Computed values

HSE gives Pb2(OH)2BrCl in Cm a calculated band-gap energy of 3.59 eV.
HSE predicts that RbNaTl2I4 in P2/m has a calculated band-gap energy of 3.45 eV.
r2SCAN+rVV10 predicts that Bi2AlS4I in C2/m has a calculated band-gap energy of 1.86 eV.
HSE gives Na3Sc3UTe8 in R-3m a calculated band-gap energy of 1.46 eV.
HSE predicts that Sr3Ga2Sb4 in C2/c has a calculated band-gap energy of 0.50 eV.
HSE gives Ba2Fe4AsP3 in Amm2 a calculated band-gap energy of 0.00 eV.
HSE gives BaAg4Cu3F12 in Im-3 a calculated band-gap energy of 3.07 eV.
HSE predicts that Cs2ThI5Cl in I4mm has a calculated band-gap energy of 3.79 eV.
HSE gives Cs2SnBr5F in I4mm a calculated band-gap energy of 2.82 eV.
r²SCAN predicts that Sc2PdGe in Fm-3m has a calculated band-gap energy of 0.00 eV.
HSE predicts that RbAuTe in P63/mmc has a calculated band-gap energy of 0.00 eV.
HSE gives C15H16N4O2 in Cc a calculated band-gap energy of 4.58 eV.